| crystal | space group | system | theory | strain energy [meV atom⁻¹] | direction-averaged in-plane stress σ_ip (positive for tension) [GPa] |
|---|---|---|---|---|---|
| Mo₇Ag | C2/m | under biaxial strain of +1% in the (001) plane | PET-OMat-S (machine-learned potential) | 3.410 | 3.402 |
| Ga3Al2As4Sb | R3m | +1.6% biaxial strain in the (0001) plane | DFT (LDA) | 5.681 | 2.359 |